At the r²SCAN+rVV10 level, AlMe2(OiPr) adsorbed on a free monolayer of MoS2 (non-dissociative adsorption, θ = 0.72 nm⁻²) shows a length of the shortest adsorbate-to-surface Al-S bond of 2.81 angstrom and a maximum change in Al–C bond length upon adsorption of 0.010 angstrom.